Simulation summary

KLiBe2Sb2 (P-3m1) by r2SCAN → volume per atom 22.1 A^3/atom
Ta3TiW2C3 (P3m1) by HISS → volume per atom 13.0 A^3/atom